When H_i near the Al2O3/4H-SiC(0001) interface (5.1 Å into the 4H-SiC from interface 2, the C face, (000-1), of 4H-SiC against Al2O3, bonded to 1 C + 1 Si at charge +1, bonded to 3 Si at charge -1, Fermi level at the VBM of 4H-SiC, against H2 molecules) is calculated with HISS (remark: one site in one model; not checked against measurements), the E_form(q = +1) is 0.34 eV, the E_form(q = 0) is 2.97 eV and the E_form(q = -1) is 4.59 eV.
We ran r2SCAN+rVV10//rev-vdW-DF2 on CH3CHOH adsorbed on Ir(111) with an Cl precoverage of 7.8 nm⁻² (simulation cell of 1.03 nm² in the surface plane) (remark: the same calculation in rev-vdW-DF2 missed its lab check on clean surfaces; the search may have missed a lower arrangement of the layer) and found that its formation energy relative to CH4(g), H2O(g) and H2(g) is 2.00 eV and its adsorption energy penalty vs. the clean surface (positive = weaker binding) is 0.89 eV.